Calculated properties

surface-bound CO on the (100) facet of iridium, 1.19 nm² cell by rev-vdW-DF2 -> adsorption energy per adsorbate averaged over the adlayer, 13.4 per square nanometre, negative if bound -1.94 eV
CH3/θ-CuAl2(101) (Al/Cu-terminated), 1.41 nm² cell by RPBE//rev-vdW-DF2 (remark: not checked against measurements; at best metastable in rev-vdW-DF2) -> adsorption energy per adsorbate averaged over the adlayer, 8.5 per square nanometre, negative if bound -1.35 eV, adsorption energy per adsorbate averaged over the adlayer, 9.9 per square nanometre, negative if bound -1.19 eV